Calculated properties

r²SCAN ΔSCF predicts that an In atom (with a share of the trapped electrons; neighbours O at 2.07, 2.12, 2.14 and 2.16 Å; nearest metal In at 3.02 Å; 1.91 Å from the defect) at an O vacancy (charge 0; the missing O was bonded to 2 In and 2 Zn; nearest metals In at 1.8 Å, In at 1.9 Å, Zn at 2.0 Å, Zn at 2.6 Å and Ga at 3.7 Å) in amorphous indium gallium zinc oxide with an atomic ratio of In:Ga:Zn = 5:1:6 (remark: not checked against measurements; a learned potential made the glass) has a core-level In 3d binding-energy shift (relative to its element's mean in the defect-free film) of 0.11 eV.